First-principles data

With harmonic transition-state theory on optB88-vdW//rev-vdW-DF2, we obtain for the elementary step BF2* + * → BF* + F* on Mo(111) (remark: the same calculation in rev-vdW-DF2 missed its lab check on barriers) a log₁₀ of the forward rate constant kf (s⁻¹) at 200 °C of 8.0, a log₁₀ of the forward rate constant kf (s⁻¹) at 300 °C of 8.9, a log₁₀ of the forward rate constant kf (s⁻¹) at 400 °C of 9.5 and a log10 of the reverse rate constant in s⁻¹ at 300 °C, per site at unit coverages of 4.5. Calculations on the Si–C bond-breaking reaction between H2O and the organosilicate low-k model compound Si(OSiH3)(OH)2-CH3 in the aqueous phase (3 additional explicit water molecules, pure water, associative mechanism) with DLPNO-CCSD(T)/CBS//B3LYP-D4 plus ωB97M-V/SMD solvation (remark: this method missed its lab check; a lower path may exist) yield a Gibbs energy of activation at 25 °C taken as the largest increase from the reactants or any preceding minimum of 211.1 kJ/mol and a log10 of the Eyring rate constant per bond (s⁻¹) in pure water at 25 °C of -24.2. Calculations on Al single atom on free-standing 1H-phase MoS2 monolayer with one Nb dopant occupying one Mo site with HSE06+rVV10 on r²SCAN+rVV10 geometries (remark: the same calculation in r2SCAN+rVV10 missed its lab check) yield a binding energy at the global-minimum site with respect to the free atom, positive if bound of 3.72 eV, a transition-state energy relative to the isolated atom, for passage through the sheet of 1.00 eV, an energy change from an adatom on the pristine sheet to the most stable site of -2.04 eV and a relative energy of the pass-through transition state (zero: adatom on pristine sheet) of 2.68 eV. With r²SCAN+rVV10//rev-vdW-DF2, we obtain for the elementary step SiH3* + * → SiH2* + H* on Cu(111) (remark: the same calculation in rev-vdW-DF2 missed its lab check) a transition-state energy relative to the adsorbed reactant of 0.28 eV. Calculations on Hf_Ga in GaN (gallium(III) nitride) (direction-averaged, q = +1, n_def = 1e20 cm⁻³, carrier-phonon scattering not included) with PBEsol (partly with r²SCAN force constants) + T-matrix and Boltzmann transport (remark: the same calculation in r2SCAN missed its lab check on dopants that give free carriers; from a small supercell, whose images affect the defect strongly) yield a lattice thermal conductivity κL at room temperature in the mass-only approximation for defect scattering of 112 W/(m K). With r²SCAN with semicore states, we obtain for an O atom (bonded to 1 In, 1 Ga and 1 Zn at 1.80 to 2.12 Å) in InGaZnO4 in a low-density amorphous state at 5.24 g/cm³ (defect-free quenched configuration #5) (remark: such values missed their lab check; a learned potential made the glass) a ¹⁷O QCC (C_Q) of 5.56 MHz. Calculations on the gas-phase dissociation Si2Br6⁻ → SiBr3⁻ + SiBr3 (parent molecule: hexabromodisilane) with ωB97M-V//ωB97X-D3(BJ) (remark: not checked against measurements) yield an E_diss at 0 K of 1.49 eV. With r²SCAN, we obtain for a Zn atom (with a share of the trapped electrons; neighbours O at 1.98, 2.02 and 2.10 Å; nearest metal Ga at 2.47 Å; 1.61 Å from the defect) at an O vacancy holding one H (charge -1; as H on metal; the missing O was bonded to 1 Ga and 3 Zn; nearest metals Ga at 1.6 Å, Zn at 1.6 Å, Ga at 2.0 Å, Ga at 3.2 Å and Ga at 3.3 Å) in amorphous indium gallium zinc oxide with an atomic ratio of In:Ga:Zn = 1:3:2 (remark: such values missed their lab check; a learned potential made the glass; it may ionize in a larger cell; metals trap two of the electrons, and in HSE06 such forms are almost never as stable as charge +1) a zinc-67 quadrupolar coupling C_Q of 25.2 MHz and an asymmetry parameter of the nuclear quadrupole interaction of 0.27. Calculations on the reaction Ru(PhEt)* → Ru* + PhEt* on Ru(10-15) (PhEt: ethylbenzene) with rev-vdW-DF2 (remark: this method missed its lab check; the barrier may be too low, as DFT didn't follow the whole path) yield a transition-state energy relative to the adsorbed reactant of 0.91 eV. Calculations on Ir(C2H4)F5* → IrF5* + C2H4* on Al/Ir-terminated IrAl(110) with harmonic transition-state theory on rev-vdW-DF2 (remark: this method missed its lab check on barriers; only an estimate, as no saddle converged) yield a log₁₀ of the forward rate constant kf (s⁻¹) at 200 °C of 10.6, a log₁₀ of the forward rate constant kf (s⁻¹) at 300 °C of 11.3, a log₁₀ of the forward rate constant kf (s⁻¹) at 400 °C of 11.8 and a log10 of the reverse rate constant in s⁻¹ at 300 °C, per site at unit coverages of 1.0. With PBEsol, we obtain for the band of the bend of SiH bonded to Ge and two Si (2 modes per cell) at the reacting site after the step Si2H6(g) → Si2H5* + H* (at the two atoms of one dimer (bare Si and bare Ge)) on adsorbate-free Si(001)-(2x1) (simulation cell of 2.4 nm²) (remark: the product may have lower forms) an intensity-weighted band center in the harmonic approximation of 581 1/cm. Calculations on a C atom (in C13H17HfO; bonded to H, 2 C and Hf; one of 8 alike) of the adsorbed product of the step N-H* + Hf(MeCp)2Me(OMe) → N-Hf(MeCp)2(OMe)* + CH4 on β-Si3N4(0001) with 6.0 NH2 and 6.0 NH per nm² (coverage 0.67 per nm²) with r²SCAN on r²SCAN+rVV10 geometries (remark: the product may have lower forms) yield a ground-state QTAIM charge of C of -0.17 e, a QTAIM charge of C in the presence of the core hole, including the hole's charge of -1.28 e, a gain in QTAIM electron population of the adsorbate due to the core hole (exaggerates the charge transfer) of 0.16 and a range (max − min) of C 1s shifts over like atoms in the initial-state approximation of 0.35 eV. Calculations on Ca_Zr in baddeleyite (zirconium oxide) (charge state -2) with r²SCAN (remark: such values missed their lab check, which had only other elements) yield an initial-state chemical shift of the zirconium 3d binding energy for one atom 3.3 Å from the centre of the defect, referenced to the perfect lattice of -0.51 eV, a zirconium 3d initial-state chemical shift in binding energy, referenced to the perfect lattice and averaged over the 2 atoms in the lower-valued of 2 distinct sets lying 3.4 Å from the centre of the defect of -0.48 eV, a mean Zr 3d BE shift vs. defect-free bulk in the initial-state approximation (2 atoms 3.4 Å from the defect centre, higher-valued of 2 groups at this distance) of -0.36 eV, an initial-state Zr 3d core-level binding-energy shift relative to the perfect crystal, averaged over 2 atoms 3.5 Å from the defect center of -0.38 eV and an initial-state chemical shift of the zirconium 3d binding energy for one atom 3.9 Å from the centre of the defect, referenced to the perfect lattice of -0.54 eV. Calculations on Pt_i in cubic indium sesquioxide with r²SCAN yield a closest platinum–oxygen distance, charge state +4 of 2.06 angstrom, a closest platinum–oxygen distance, charge state +3 of 2.08 angstrom and a closest platinum–oxygen distance, charge state +2 of 1.98 angstrom. Calculations on an In atom (neighbours O at 2.06, 2.10, 2.10, 2.11 and 2.45 Å; nearest metal Ga at 3.01 Å; 2.39 Å from the defect) at an O vacancy (charge +2; the missing O was bonded to 3 In and 1 Ga; nearest metals In at 2.2 Å, In at 2.3 Å, In at 2.4 Å, Ga at 2.4 Å and In at 3.1 Å) in amorphous In-Ga-Zn oxide (In:Ga:Zn = 4:1:1) with LAK on r²SCAN geometries (remark: such values missed their lab check, which had only other elements; a learned potential made the glass) yield a C_Q(¹¹⁵In) of 222 MHz and an asymmetry parameter of the nuclear quadrupole interaction of 0.47. With r²SCAN on r²SCAN+rVV10 geometries, we obtain for a surface O atom (bonded to H and Si, and to Al of the adsorbate; 3.3 Å below the adsorbate-free surface's top heavy atom) beside intact adsorbed AlCl3 on low-cristobalite SiO2 (101) facet carrying trimethylsilyloxy groups at 2.4/nm² and OH at 2.4/nm² (adsorbed at an areal density of 0.61/nm²) (remark: one of several forms of this termination) a ground-state QTAIM charge of O of -1.54 e and a QTAIM charge of O in the presence of the core hole, including the hole's charge of -1.07 e. Calculations on W(CO)6 adsorbed on Si0.5Ge0.5(100)-(2×1), with one H on each dimer atom (coverage 0.82 per nm², intact) with HSE06-D3//r²SCAN+rVV10 (remark: not checked against measurements; one random arrangement of the alloy) yield an adsorption energy, negative when adsorption is favourable of -0.59 eV. Calculations on the gas-phase reaction V(NMe2)4 + HF → VF(NMe2)3 + HNMe2 with ωB97M(2)//PBE0-D3(BJ) (remark: not checked against measurements; the reactants first form a complex; the barrier from the reactants' complex may be much higher) yield a single-step enthalpy of the transition state relative to separated reactants at 298 K of -36.1 kJ/mol. Calculations on the conversion of adsorbed Al(CH3)3Cl and adsorbed RhCl2 into adsorbed Al(CH3)2Cl and adsorbed Rh(CH3)Cl2 on Al/Rh-terminated RhAl(110) with harmonic transition-state theory on RPBE//rev-vdW-DF2 (remark: the saddle is only one stage's, and another may be higher; DFT didn't follow the whole path) yield a log10 of the reverse rate constant in s⁻¹ at 300 °C, per site at unit coverages of 5.3. With r²SCAN, we obtain for an Ga3≡N• dangling bond near the Si3N4/polar GaN interfaces (0.8 Å into the GaN from interface 2, the N face, (000-1), of GaN against Si3N4, total charge 0, reaction: N• + H2 → N-H + H) (remark: one path at one site in one model; the released atom ends up bonded, not free; the start is hardly a minimum; the reactants have a lower arrangement; not checked against measurements) an activation energy of the forward reaction of 0.00 eV. Calculations on an ordered monolayer of the amine C8H19N (R-NH2 → RNH2*, R = octyl) on clean (0001) facet of α-phase Al2O3 (grafting density 2.56 molecules/nm², 1 per simulation cell) with r²SCAN+rVV10 on rev-vdW-DF2 geometries (remark: not checked against measurements) yield an energy change per molecule on reaction of the gas with the uncoated surface (negative if energy is released) of -2.55 eV. Calculations on gaseous Mo(allyl)(CO)2⁻ (singlet, anion of: (allyl)dicarbonylmolybdenum) with ωB97M-V//ωB97X-D3(BJ) yield an Eel(S = 1) − Eel(S = 0) of 0.21 eV. Calculations on gaseous TeO2(OH) (name: hydroxodioxotellurium) with ωB97M-V//ωB97X-D3(BJ) yield an O 2p contribution to the orbital from which the electron is removed in vertical ionisation of 89 %, a Te 5s contribution to the orbital from which the electron is removed in vertical ionisation of 4 % and a root-mean-square (RMS) radius of the orbital from which the electron is removed in vertical ionization of 1.4 angstrom. With ωB97M-V/SMD//B3LYP-D4, we obtain for Ge-Ge bond cleavage by F⁻ in the germanium cluster model GeH2(GeH3)-GeH3 in water (explicit solvation by 3 extra waters, 1 molar etchant, direct channel, not via an adduct) (remark: this method missed its lab check; no saddle was found, so a constrained structure stands in for it) an electronic energy of the first transition state relative to the separated reactants (Ge-F forms and Ge-Ge breaks) of 83.4 kJ/mol. Calculations on a Si₃≡C• defect near the nitrided SiO2/4H-SiC interface on the (0001) and (000-1) faces (1.0 Å into the 4H-SiC from interface 2, the C face, (000-1), of 4H-SiC against nitrided SiO2) with TASK (remark: one site in one model; one charge is only metastable; the same calculation in HSE06 failed its lab check) yield a +1/0 CTL referenced to the 4H-SiC VBM of -0.36 eV. Calculations on the surface reaction chain-C6(ads) → CCCCC(ads) + C(ads) on the Al-terminated (110) surface of Al3Ti (chain-C6: a chain of bare carbon atoms) with harmonic transition-state theory on optB88-vdW//rev-vdW-DF2 (remark: the same calculation in rev-vdW-DF2 missed its lab check on barriers; the barrier may be too low, as DFT didn't follow the whole path) yield a log₁₀ of the forward rate constant kf (s⁻¹) at 200 °C of 0.0, a log₁₀ of the forward rate constant kf (s⁻¹) at 300 °C of 2.3, a log₁₀ of the forward rate constant kf (s⁻¹) at 400 °C of 3.8 and a log10 of the reverse rate constant in s⁻¹ at 300 °C, per site at unit coverages of 5.0. Calculations on the gas-phase dissociative ionization e⁻ + GeH3(OSiMe3) → GeH2(OSiMe3) + H⁺ + 2 e⁻ with B2GP-PLYP-D3(BJ)//ωB97X-D3(BJ) (remark: not checked against measurements) yield a 0 K thermochemical threshold energy of 17.04 eV. With optB88-vdW//rev-vdW-DF2, we obtain for SiCl2F2 adsorbed on the (10-12) facet of NbSi2 with Si as the terminating layer (remark: the same calculation in rev-vdW-DF2 missed its lab check) a surface binding energy of the adsorbate, Eb (negative if bound) of -0.42 eV and an E_f (vs. HF(g), SiH4(g), HCl(g), H2(g)) of -4.71 eV. With ωB97M-V//ωB97X-D3(BJ), we obtain for ion-pair production in the gas phase (e + BCl2(OH) → BCl(OH)⁺ + Cl⁻ + e) (remark: not checked against measurements) a 0 K thermochemical threshold energy of 8.56 eV. With CCSD(T)//ωB97X-D3(BJ), we obtain for the gas-phase dissociative ionization e⁻ + InMe(NCO) → In(NCO) + CH3⁺ + 2 e⁻ (remark: not checked against measurements) a 0 K thermochemical threshold energy of 10.39 eV. With r²SCAN + T-matrix and Boltzmann transport, we obtain for Cr_B in zinc-blende boron phosphide (charge state 0, 3 unpaired spins, defect concentration 1e20 cm⁻³, at 300 K in the relaxation time approximation) (remark: this method missed its lab check; leaves out scattering by the defect's spin or reorientation; rough, as its electronic state depends on the k-points) a phonon frequency at 50% cumulative lattice thermal conductivity of 7.3 THz and a mean free path below which phonons carry 50% of the heat of 49 nm. With RPBE, we obtain for interstitial C at the coincidence interface of IrAl(110) with Ta-terminated WC-type TaN(0001) (interfacial solute density of one atom per 1.14 nm², 9:16 surface cells in coincidence at 5.9°, TaN side strained by -0.4% and -4.2%) (remark: the same calculation in r2SCAN missed its lab check; an idealized interface, with no sites tried inside the TaN; the conductor would break within itself first) a Rice-Wang ΔW_sep per solute, solute retained on the cleaved TaN surface (< 0 embrittling) of -0.91 eV.